Simulation summary

- ordered InSe0.5S0.5 (P-6m2), (0001) plane strained biaxially by -2%: r²SCAN+D3(BJ) (0001) out-of-plane strain 1.389 %
- Be2 Cd1 Hg1 S4 (P3m1), under uniaxial strain of -1.5% in the [0001] direction: PBEsol calculated minimum vertical band gap 1.028 eV